{"formula": "Mg2Zn3S5", "sg": "I-4m2", "case": "(100) surface, 7.7 Å film", "xc": "HISS", "ionization potential [eV]": 7.35}
{"formula": "monoclinic Ag3RbTe2", "sg": "C2/m", "case": "(110) face, film 4.3 angstroms in thickness", "xc": "rev-vdW-DF2", "ionization potential [eV]": 4.45}
{"formula": "orthorhombic GaAgO2", "sg": "Pna2_1", "case": "(100) face, film 8.2 angstroms in thickness", "xc": "hybrid DFT (HSE06)", "ionization potential [eV]": 6.23}
{"formula": "orthorhombic ZnCdS2", "sg": "Pmc2_1", "case": "(110) face, film 6.8 angstroms in thickness", "xc": "DFT (r2SCAN)", "ionization potential [eV]": 6.19}
{"formula": "rhombohedral BiMgO3", "sg": "R-3", "case": "(11-20) face, film 11.1 angstroms in thickness", "xc": "DFT-PBEsol", "ionization potential [eV]": 5.89}
{"formula": "SbSeCl", "case": "nanosheet", "xc": "HISS", "ionization potential [eV]": 6.66}
{"formula": "hexagonal SrAs2O6", "sg": "P6_3/mcm", "case": "(10-11) face, film 5.9 angstroms in thickness", "xc": "DFT-PBEsol", "ionization potential [eV]": 7.10}
{"formula": "monoclinic HfCu2Tl2Se4", "sg": "C2/m", "case": "(010) face, film 5.8 angstroms in thickness", "xc": "DFT-PBEsol", "ionization potential [eV]": 4.37}
{"formula": "CaBa4Te5", "case": "slab model of the (11-20) surface, ~10 Å thick ({110} of the parent cubic lattice), outermost Ba replaced by Pb", "xc": "hybrid DFT (HSE06)", "ionization potential [eV]": 5.42}
{"formula": "orthorhombic Cd3Se2Te", "sg": "Imm2", "case": "(010) face, film 13.2 angstroms in thickness", "xc": "r²SCAN+SOC", "ionization potential [eV]": 5.52}
{"formula": "trigonal IrKS2", "sg": "P-3m1", "case": "(11-20) face, film 11.0 angstroms in thickness", "xc": "hybrid DFT (HSE06)", "ionization potential [eV]": 3.89}
{"formula": "rhombohedral LaCsTe2", "sg": "R-3m", "case": "(11-20) face, film 7.0 angstroms in thickness", "xc": "DFT (r2SCAN)", "ionization potential [eV]": 4.04}
{"formula": "monoclinic Zn3Cd2SSe4", "sg": "C2", "case": "(100) face, film 13.7 angstroms in thickness", "xc": "hybrid DFT (HSE06)", "ionization potential [eV]": 6.06}
{"formula": "SnPtO4", "sg": "I41md", "case": "(110) surface, 9.3 Å film", "xc": "DFT-PBEsol", "ionization potential [eV]": 6.59}
{"formula": "rhombohedral Sb2SSe2", "sg": "R-3m", "case": "nanosheet, 2-layer-thick film", "xc": "TASK", "ionization potential [eV]": 5.22}
{"formula": "orthorhombic GeS2", "sg": "Fdd2", "case": "(010) face, film 15.0 angstroms in thickness", "xc": "optB88-vdW", "ionization potential [eV]": 6.37}